Calculated properties

formula	symmetry	measured	theory	result
AlGaTeO6	P-31c	-	hybrid DFT (HSE06)	E_form -1.8 eV/atom
TaLuPb2O6	R3	-	r2SCAN with the gap of HSE06, with independent particles	193 nm k value of the film 1.62; Re(ñ) of the film at 193 nm 2.67
Mg2Ca	Fd-3m	Mg2Ca (P63/mmc): formation enthalpy = -0.136 eV/atom	DFT (r2SCAN)	E_form -0.1 eV/atom
Na4MgFe3P4O16	P-1	-	r2SCAN+U	minimum optical vibrational frequency 61 1/cm